DFT results

Compound & Space group & Theory & Density of states within about 0.2 eV of the Fermi energy [states/eV per atom] & G$_{VRH}$ [GPa] & Aggregate Young's modulus Y (VRH) [GPa] & Elastic constant C$_{11}$ [GPa] & Elastic constant C$_{12}$ [GPa] & Elastic constant C$_{13}$ [GPa] \\
\hline
hexagonal Sc$_{3}$CoAl$_{3}$Si$_{2}$ & P-62m & DFT-PBEsol & 0.340 & 90.57 & 215.2 & 219.6 & 54.05 & 69.69 \\